wurtzite GaN co-doped with Zn (16.7% of cation sites) and Si (16.7% of cation sites), zero pressure, one Ga32Zn8Si8N48 SQS, single-domain state
functional: HSE06
remark: not checked against measurements
33 component of the piezoelectric stress tensor e: 0.70 C m⁻²
31 component of the piezoelectric stress tensor e: -0.39 C m⁻²
15 component of the piezoelectric stress tensor e: -0.28 C m⁻²
effective e31 of a clamped film: -0.57 C m⁻²

an isolated pair of neutral Ne and Re atoms, lowest electronic state found, relative to the separate atoms
functional: scalar-relativistic Hartree-Fock
remark: not checked against measurements; lacks spin-orbit coupling, which matters here
V(r = 2.6 Å): 0.470 eV
V(r = 2.8 Å): 0.292 eV
V(r = 3 Å): 0.182 eV
V(r = 3.25 Å): 0.101 eV

amorphous In-Ga-Zn oxide (In:Ga:Zn = 1:1:4), Zn atom (bonded to 4 O at 1.94 to 2.03 Å), defect-free, quenched sample 2
functional: r²SCAN with semicore states
remark: such values missed their lab check; a learned potential made the glass
⁶⁷Zn quadrupolar coupling constant C_Q: 26.0 MHz

AsHBr2⁻(g) → AsBr2⁻(g) + H(g)
functional: ωB97M-V//ωB97X-D3(BJ)
remark: not checked against measurements; a ground state's spin is unsure
dissociation energy at 0 K: 2.73 eV

SiH3(NMe2) adsorbed on amorphous InGaZnO4 with 6.9 OH per nm², 0.86 intact molecules per nm²
functional: ωB97M-V//r²SCAN+rVV10
remark: not checked against measurements; partly dissociated, with a bond stretched by over 18%; one small patch, and a learned potential made the glass; the surface is metastable, as it has a lower form
E_ads (negative for stable adsorption): -1.27 eV

the gas-phase silylation IrH(CO)4 + Si2H6 → Ir(SiH3)(CO)4 + SiH4
functional: transition-state theory with Eckart tunneling on ωB97M-V//ωB97X-D3(BJ)
remark: not checked against measurements
log10 per-collision reaction probability (HPL, 100 °C): -37.9
log10 per-collision reaction probability (HPL, 200 °C): -30.9
log10 per-collision reaction probability (HPL, 300 °C): -26.2
log10 per-collision reaction probability (HPL, 400 °C): -22.9

gas-phase negative ion formation via e⁻ + ZrCl3(OAc) → ZrCl2(OAc) + Cl⁻
functional: PBE0-D3(BJ)//ωB97X-D3(BJ)
remark: not checked against measurements
Eth (thermochemical, 0 K): 1.15 eV

a-In–Ga–Zn–O with cation ratio In:Ga:Zn = 2:1:1, Ga atom (bonded to 4 O; 3.82 Å from the defect) at interstitial H (charge +1; as a hydroxyl; nearest metals Ga at 2.4 Å, In at 2.7 Å, In at 2.8 Å, Ga at 2.9 Å and Zn at 3.0 Å)
functional: LAK on r²SCAN geometries
remark: such values missed their lab check; a learned potential made the glass
⁷¹Ga C_Q: 8.2 MHz

CO2/Si(100)-(2×1)-Cl (one Cl bonded to each dimer atom), 0.85 intact molecules per nm²
functional: RPBE-D3//r²SCAN+rVV10
remark: not checked against measurements
E_ads (negative for stable adsorption): -0.12 eV

a-In-Ga-O (In:Ga = 3:1) containing an Cl_i defect, at a site where it rests at charge -1 as a chloride ion, with Cl bonded to In at 2.58 Å, In at 2.63 Å, In at 2.69 Å, In at 2.95 Å, Fermi level at the conduction band minimum, against ½Cl2
functional: HSE06 (relaxed in HSE06)
remark: a learned potential made the glass; not checked against measurements; one site in one model; includes a lasting rearrangement of the glass
energy required to form the defect in charge state -1: -0.09 eV

wurtzite AlN co-doped with Zn (25% of cation sites) and Ti (25% of cation sites), σ = 0, Al24Zn12Ti12N48 SQS (one configuration), homogeneous P reversal, wurtzite → h-BN-like → inverted wurtzite
functional: LDA
remark: the same calculation in r2SCAN+rVV10 missed its lab check; real films switch at far lower fields
intrinsic coercive field for forward switching, from the steepest slope of the energy path: 12.4 MV/cm
ideal coercive field from the steepest point of the switching energy profile, backward: 11.7 MV/cm

LaCl3(10-10), reaction La(OiPr)* + Cl* + iPrOH(g) → La(OiPr)2* + HCl(g) at a top La atom (originally bonded to 8 Cl), 1.96 nm² cell
functional: RPBE//r²SCAN+rVV10
remark: not checked against measurements
ΔE_rxn for the ligand-uptake step: 1.32 eV

Cr–Pb pair (neutral atoms, isolated), classical trajectories on the repulsive branch of the lowest potential curve found, Cr impinging on stationary Pb, laboratory impact energy
functional: scalar-relativistic r²SCAN
remark: not checked against measurements
stopping cross section due to elastic nuclear collisions at 125 eV: 198 eV Å²
stopping cross section due to elastic nuclear collisions at 375 eV: 365 eV Å²
stopping cross section due to elastic nuclear collisions at 1251 eV: 661 eV Å²
stopping cross section due to elastic nuclear collisions at 3753 eV: 1080 eV Å²

Al3Sc (Pm-3m), silicon on an aluminum site at an antiphase domain boundary lying on (111), R = 1/2[1-10]
functional: PBEsol on rescaled r²SCAN geometries (VASP)
remark: not checked against measurements
E_seg at the site nearest the fault plane, negative for binding: -0.131 eV

beryllium- and fluorine-doped TiO2 anatase (1 Be in place of titanium and 2 F in place of oxygen in 16 formula units), most favorable arrangement found, P1 symmetry, no external stress, a ≤ b in the ideal anatase frame
functional: PBEsol on r²SCAN+rVV10 geometries
remark: not checked against measurements
average beryllium Born charge along a: 2.50 e
avg. Be Born effective charge (BEC, bb component): 2.13 e
mean beryllium Born dynamical charge along c: 2.54 e
average titanium Born charge along a: 6.32 e
avg. Ti Born effective charge (BEC, bb component): 6.45 e
mean titanium Born dynamical charge along c: 5.47 e

amorphous SiO2 with 4.1 OH per nm², reaction Ru(tmm)(CO)3 → Ru(tmm)(CO)2* + CO (Ru(tmm)(CO)3 = tricarbonyl(trimethylenemethane)ruthenium) at a full inhibitor layer of 2,2,6,6-tetramethyl-3,5-heptanedione (enol) (bound by Hthd + OH* → C11H19O2* + H2O; 1.4 per nm²), 1.45 nm² cell
functional: r²SCAN+rVV10
remark: an unconfirmed saddle; one patch of a glass that a learned potential made; the reference layer relaxed to a lower form; the slab has a lower form
net Bader charge of the reacting O atom at the TS: -1.47 e
net Bader charge of the reacting Ru atom at the TS: 0.86 e
net Bader charge of the reacting C atom at the TS: 1.19 e

a-In–Ga–Zn–O with cation ratio In:Ga:Zn = 1:1:2, Zn atom (bonded to 4 O; 2.91 Å from the defect) at an O vacancy (charge 0; the missing O was bonded to 1 In, 1 Ga and 2 Zn; nearest metals Zn at 1.8 Å, Ga at 2.1 Å, In at 2.5 Å, Zn at 2.6 Å and Zn at 2.9 Å)
functional: r2SCAN
remark: not checked against measurements; a learned potential made the glass; with the core hole its sign may differ
initial-state ΔBE(Zn 1s) vs. the Zn mean in the defect-free film: -0.21 eV
initial-state Zn 1s core-level binding energy shift relative to the same atom in the defect-free structure: -0.06 eV

HfO2, tetragonal, S.G. P42/nmc, cation sites 6.25% Lu and 6.25% Nb, fully relaxed Hf28Lu2Nb2O64 supercell, one special quasi-random structure
functional: r²SCAN+rVV10
remark: the tetragonal cell is distorted, and is tetragonal only on average
effective coordination number (ECN) of O: 3.2
mean bond length around O: 2.125 Å

4H-SiC (P63mc), N on C's site next to a vacancy of Si, 4H polytype, charge -2, spin 1/2, on the hexagonal site of C and the quasi-cubic site of Si, about C1 symmetry, nucleus: Si with 4 C at 1.83 to 1.90 Å, 1.83 Å from the atom with the most spin, the lower in isotropic coupling's size of 2 such
functional: DD-PBE0 on HSE06 geometries
remark: the isotropic part lacks core polarization
isotropic HFCC of ²⁹Si: 28.3 MHz
²⁹Si dipolar hyperfine coupling T (A∥ = a_iso + 2T): 0.78 MHz

interstitial H in a heterostructure of amorphous HfO2 between TaN(001) electrodes carrying 4.8 extra O per square nanometre, interface 1, 3.2 Å on the electrode side, density per area 8.0×10¹³ cm⁻²
functional: LAK
remark: one site in one model
net atomic charge of H from Bader analysis: -0.56 e

adsorbate-free Cu(100) surface, ordered monolayer of the amine C8H19N (R-NH2 → RNH2*, R = octyl)
functional: r²SCAN+rVV10 on rev-vdW-DF2 geometries
remark: this kind of calculation missed its lab check; at one density or more, not every molecule is bonded to the surface
packing density with the lowest energy per molecule among 3.94, 4.51 and 5.26: 3.94 molecules/nm²

gas-phase dissociative ionization e⁻ + GaMe(NCO) → Ga(NCO) + CH3⁺ + 2 e⁻
functional: PBE0-D3(BJ)//ωB97X-D3(BJ)
remark: not checked against measurements
Eth (thermochemical, 0 K): 10.96 eV

amorphous Si3N4 with 4.3 NH2 and 4.3 NH per nm², HfCl4 adsorbed on a full inhibitor layer of dichlorodimethylsilane (bound by SiMe2Cl2 + H* → SiC2H6Cl* + HCl; 2.6 per nm²), 1.16 nm² cell
functional: transition-state theory on ωB97M-V//r²SCAN+rVV10
remark: not checked against measurements; one patch of a glass that a learned potential made; the slab has a lower form; with estimated vibrations
Arrhenius Ea for molecular desorption at 250 °C: 0.80 eV
base-10 logarithm of the rate constant for desorption of the intact molecule in s⁻¹ at 150 °C: 10.0
base-10 logarithm of the rate constant for desorption of the intact molecule in s⁻¹ at 250 °C: 11.8
base-10 logarithm of the rate constant for desorption of the intact molecule in s⁻¹ at 350 °C: 13.1

beta-MoSi2 (P6222), oxygen interstitial (O_{i})
functional: r2SCAN
remark: may be far off, from a poor partition
Bader charge of the O atom in charge state 0: -1.72 e
Bader charge of the O atom in charge state -2: -1.78 e

gaseous CFCOH
functional: PBE0-D3(BJ)
O-H bond length: 0.96 Å
C-O bond length: 1.31 Å
C-C distance: 1.19 Å
C-F bond length: 1.28 Å

amorphous indium gallium oxide with an atomic In:Ga ratio of 1:5, In atom (neighbours O at 2.10, 2.13, 2.14, 2.24 and 2.58 Å; nearest metal Ga at 3.12 Å; 3.55 Å from the defect) with the most spin in its sphere at an O vacancy holding one H (charge 0; as H on metal; the missing O was bonded to 3 Ga; nearest metals Ga at 1.7 Å, Ga at 1.8 Å, Ga at 2.2 Å, Ga at 3.4 Å and Ga at 3.5 Å)
functional: HSE06 on r²SCAN geometries
remark: a learned potential made the glass; it may ionize in a larger cell; this form is never the stable one in HSE06
local s spin magnetization inside the PAW sphere: 0.128 electrons
p component of the local spin magnetization in the PAW sphere: 0.052 electrons
d-orbital spin population in the atom's PAW sphere: 0.008 electrons

amorphous indium gallium oxide with an atomic In:Ga ratio of 1:2, O atom (neighbours Ga at 1.80 Å (which has 4 O), Ga at 1.87 Å (5 O), In at 2.19 Å (6 O); 2.49 Å from the defect) at an O vacancy (charge +2; the missing O was bonded to 2 In and 2 Ga; nearest metals In at 2.1 Å, Ga at 2.4 Å, Ga at 2.5 Å, In at 2.5 Å and Ga at 3.6 Å)
functional: LAK ΔSCF on r²SCAN geometries
remark: not checked against measurements; a learned potential made the glass; without the cell's charged background, about 0.2 eV higher per unit of positive charge
ΔBE(O 1s) relative to the O mean in the defect-free film: 0.25 eV

defect complex of Ge_Zn and H near the interface of amorphous HfO2 on amorphous InGaZn4O7, distance from interface 1 into the amorphous InGaZn4O7: 2.3 Å
functional: HSE06
remark: one site in one model
total spin moment in charge state +3: 0.00 μ_B

cubic In2O3 (Ia-3) doped with 1.9×10²¹ cm⁻³ Ta (6.25% of the In sites), neutral impurity under periodic boundary conditions, site surrounded by 6 O, site-symmetry group 2, cell held at the undoped r2SCAN lattice, without spin-orbit coupling
functional: LAK on r²SCAN geometries
remark: not checked against measurements; another form is close in energy, and other methods may prefer it; its carriers just fill a band of the ordered array, and might be free in a random alloy
mean energy of the lowest Ta d level in the conduction band (above the valence band edge): 4.61 eV
bottom of the lowest Ta d level in the conduction band (above the valence band edge): 4.34 eV
top of the lowest Ta d level in the conduction band (above the valence band edge): 4.76 eV
filling of the lowest Ta d level in the conduction band: 0.0 %
share on Ta of the lowest Ta d level in the conduction band: 52 %

gas-phase dissociation Hf(MeCp)2⁺ → Hf(MeCp) + MeCp⁺
functional: ωB97M-V//ωB97X-D3(BJ)
remark: not checked against measurements; a ground state's spin is unsure
dissociation energy at 0 K: 7.40 eV

Mg3Au (P63cm), r2SCAN structure
functional: PBEsol + Boltzmann transport with a constant relaxation time
remark: the same calculation in r2SCAN missed its lab check on Hall coefficients for a constant mean free path; a component's sign depends on the scattering that is assumed; may not be converged
normal Hall coefficient at 295 K (low field along a, negative for n-type conduction): 1.53 ×10⁻¹⁰ m³/C
low-field ordinary RH (295 K, H ∥ c): 0.335 ×10⁻¹⁰ m³/C
ordinary RH at 295 K (low-field limit, directional average, negative if electron-like): 1.13 ×10⁻¹⁰ m³/C

In(NMe2)3 adsorbed on hydroxylated β-Ga2O3(010), with 5.8 terminal OH and 5.8 bridging OH per nm², 0.73 intact molecules per nm²
functional: rev-vdW-DF2//r²SCAN+rVV10
remark: not checked against measurements; counts from the monomer, though the vapour can be largely dimers; at best metastable, as a reacted form is lower in r2SCAN+rVV10; a bond of the surface opens
E_ads (negative for stable adsorption): -2.13 eV